Calculated properties

Within r2SCAN, Rh3PaH (Pm-3m) is found to have an electron occupation of the 6d subshell per protactinium atom of 3.1, an EF-referenced center of mass of the occupied Pa 6d partial DOS of -3.49 eV, an electron occupation of the 5f subshell per protactinium atom of 1.6, an EF-referenced center of mass of the occupied Pa 5f partial DOS of -2.34 eV, an electron occupation of the 4d subshell per rhodium atom of 8.2 and an EF-referenced center of mass of the occupied Rh 4d partial DOS of -2.86 eV.

Within r2SCAN, La6Mg23Te (Fm-3m) is found to have an electron occupation of the 5d subshell per lanthanum atom of 3.0, an EF-referenced center of mass of the occupied La 5d partial DOS of -1.36 eV, an electron occupation of the 4f subshell per lanthanum atom of 0.1, an EF-referenced center of mass of the occupied La 4f partial DOS of -1.02 eV, an electron occupation of the 5s subshell per tellurium atom of 1.6 and an EF-referenced center of mass of the occupied Te 5s partial DOS of -11.79 eV.

LuMn2O5 (Pbam) was studied in r²SCAN+U, where its electron occupation of the 2p subshell per oxygen atom equals 5.0 and its occupied O 2p band center relative to the valence band maximum equals -3.37 eV.

V3MgO9 (C2/c) was studied in r2SCAN, where its electron occupation of the 3d subshell per vanadium atom equals 2.9, its occupied V 3d band center relative to the valence band maximum equals -3.24 eV, its electron occupation of the 2p subshell per oxygen atom equals 4.8 and its occupied O 2p band center relative to the valence band maximum equals -2.23 eV.

Within r²SCAN+rVV10, RhAc2Cl (R-3m) is found to have an electron occupation of the 3p subshell per chlorine atom of 5.4 and an EF-referenced center of mass of the occupied Cl 3p partial DOS of -6.30 eV.

Within r2SCAN, CuIr2Mg6 (P-3m1) is found to have an electron occupation of the 5d subshell per iridium atom of 8.8, an EF-referenced center of mass of the occupied Ir 5d partial DOS of -2.36 eV, an electron occupation of the 3d subshell per copper atom of 9.9 and an EF-referenced center of mass of the occupied Cu 3d partial DOS of -3.34 eV.

Within r2SCAN, Cs3AcF7 (Cm) is found to have an electron occupation of the 2p subshell per fluorine atom of 5.6 and an occupied F 2p band center relative to the valence band maximum of -1.06 eV.

Sn2CuRh4Y (R-3m) was studied in r2SCAN, where its electron occupation of the 4d subshell per yttrium atom equals 2.1, its EF-referenced center of mass of the occupied Y 4d partial DOS equals -3.25 eV, its electron occupation of the 4d subshell per rhodium atom equals 8.5, its EF-referenced center of mass of the occupied Rh 4d partial DOS equals -2.66 eV, its electron occupation of the 3d subshell per copper atom equals 9.7 and its EF-referenced center of mass of the occupied Cu 3d partial DOS equals -2.51 eV.